cubic KTaO3, -1.5% uniaxial strain along [001]
functional: r²SCAN
E_strain: 4.295 meV per atom
uniaxial stress (tension positive): -7.065 GPa

zinc blende InP (F-43m, cubic), +1.5% biaxial strain in the (111) plane, other dimensions held
functional: Vashishta (force field)
E_strain: 5.736 meV per atom
mean in-plane normal stress in the tension-positive convention: 2.332 GPa

beta1-Ni3Si, -1.6% uniaxial strain along [110]
functional: PET-OMat-S (machine-learned potential)
E_strain: 2.688 meV per atom
uniaxial stress (tension positive): -5.136 GPa

wurtzite AlN, +2.4% uniaxial strain along [1-100], other dimensions held
functional: MACE-MPA-0+D3(BJ) (machine-learned potential)
E_strain: 6.775 meV per atom
uniaxial stress (tension positive): 8.571 GPa

zinc-blende BeSe (F-43m), -0.75% uniaxial strain along [111]
functional: LDA
E_strain: 0.560 meV per atom
uniaxial stress (tension positive): -1.250 GPa

antifluorite Na2S (Fm-3m), +2% biaxial strain in the (001) plane
functional: rVV10
E_strain: 2.847 meV per atom
mean in-plane normal stress in the tension-positive convention: 1.203 GPa

hexagonal GaBNAs (P-6m2, hexagonal), +1% biaxial strain in the (0001) plane
functional: PET-OMAD-S+D3(BJ) (machine-learned potential)
E_strain: 4.790 meV per atom
mean in-plane normal stress in the tension-positive convention: 4.963 GPa

zinc blende GaAs, +1.2% biaxial strain in the (001) plane
functional: PBE
E_strain: 2.149 meV per atom
mean in-plane normal stress in the tension-positive convention: 1.179 GPa

bulk Janus 2H-MoSSe, +2% biaxial strain in the (0001) plane, other dimensions held
functional: rev-vdW-DF2
E_strain: 10.75 meV per atom
mean in-plane normal stress in the tension-positive convention: 4.551 GPa

NaMgAs (P4/nmm), +2% biaxial strain in the (001) plane, other dimensions held
functional: PET-OMat-S (machine-learned potential)
E_strain: 4.359 meV per atom
mean in-plane normal stress in the tension-positive convention: 1.421 GPa

LiNbO2 (P63/mmc), +1.5% biaxial strain in the (0001) plane, other dimensions held
functional: LDA
E_strain: 7.210 meV per atom
mean in-plane normal stress in the tension-positive convention: 8.464 GPa

trigonal In2AlN3 (P-3m1, trigonal), +4.5% shear strain between [0001] and [11-20]
functional: PBEsol
E_strain: 7.789 meV per atom
τ: 4.992 GPa

rhombohedral ordered Ga0.5Al0.5N (R-3m, rhombohedral), +2% biaxial strain in the (11-20) plane, other dimensions held
functional: PBEsol
E_strain: 13.03 meV per atom
mean in-plane normal stress in the tension-positive convention: 11.82 GPa

zinc blende AlP, +1% uniaxial strain along [111]
functional: GFN1-xTB (tight binding)
E_strain: 0.793 meV per atom
uniaxial stress (tension positive): 1.155 GPa

rhombohedral ordered Mg0.5Zn0.5O (R-3m, rhombohedral), -1.6% uniaxial strain along [1-100]
functional: LDA
E_strain: 2.191 meV per atom
uniaxial stress (tension positive): -4.787 GPa

half-Heusler ScNiSb (F-43m, cubic), +2.25% biaxial strain in the (001) plane, other dimensions held
functional: vdW-DF-cx
E_strain: 15.80 meV per atom
mean in-plane normal stress in the tension-positive convention: 5.463 GPa